{"compound": "a-InGaZnO4 model prepared by cooling at 3 K/ps", "system": "nearest metal to an H on metal at interstitial H (charge -1)", "method": "r²SCAN ΔSCF", "remark": "not checked against measurements; a learned potential made the glass; without the cell's charged background, about 0.2 eV higher per unit of positive charge; most sites include a lasting rearrangement of the glass; most sites probably have a lower form", "core-level Zn 2p binding-energy shift (relative to its element's mean in the defect-free film, mean over the 10 sites where it's bonded to 3 O and 1 H) [eV]": -0.01, "core-level Zn 2p binding-energy shift (relative to its element's mean in the defect-free film, mean over the 5 sites where it's bonded to 4 O and 1 H) [eV]": -0.11}